Simulation summary

1. SiO2 [#15]: GGA-PBE shortest Si–X distance (X any atom) 1.616 Å
2. ordered Si0.5Ge0.5 [#8]: GGA-PBEsol shortest Si–X distance (X any atom) 2.356 Å